{"formula": "adsorbate-free Cu (111) facet", "case": "adsorbed product of the step SiH3* → SiH2* + H* (earlier: SiH4 dissociates at its bond to H), adsorbate coverage of 1.14 per nm²", "xc": "r2SCAN on r2SCAN+rVV10 geometries", "remark": "the product may have lower forms", "work function with the adsorbate [eV]": 4.70}
{"formula": "adsorbate-free Pt (111) facet", "case": "reacted InMe3 (split into CH3In (on Pt) and 2 × CH3 (on Pt)), adsorbate coverage of 0.94 per nm²", "xc": "r2SCAN on r2SCAN+rVV10 geometries", "remark": "other products may be lower", "work function with the adsorbate [eV]": 4.66}
{"formula": "bare Pd(111)", "case": "reacted GaMe3 (split into CH3Ga (on Pd) and 2 × CH3 (on Pd)), coverage 0.95 per nm²", "xc": "r2SCAN on r2SCAN+rVV10 geometries", "remark": "other products may be lower", "work function with the adsorbate [eV]": 4.59}
{"formula": "adsorbate-free Rh (111) facet", "case": "adsorbed product of the step SiMe3* → SiMe2* + Me* (earlier: SiMe3(NMe2) dissociates at its bond to NMe2), adsorbate coverage of 1.01 per nm²", "xc": "r2SCAN on r2SCAN+rVV10 geometries", "remark": "the product may have lower forms", "work function with the adsorbate [eV]": 4.02}
{"formula": "bare C54-TiSi2(001)", "case": "intact adsorbed C2H2, coverage 0.64 per nm²", "xc": "r2SCAN on r2SCAN+rVV10 geometries", "remark": "the thin slab distorts; the surface is metastable, as it has a lower form", "work function with the adsorbate [eV]": 3.76}